Simulation summary

1. rocksalt CdS (#225), ε_biax = +2% in the (001) plane, all other strains zero: evGW@r²SCAN theoretical band gap 1.2 eV [experiment: unstrained CdS (wurtzite, P63mc): band gap = 2.42 eV (at Γ)]
2. Mn2Ge (#194): PBEsol+SOC theoretical band gap 0.0 eV
3. TaNiTi2 (P4/mmm): mBEEF theoretical band gap 0.0 eV
4. ordered Al1.5In0.5S3 (#146), in the Sc3InS6 lattice: DFT-HSE06 theoretical band gap 1.9 eV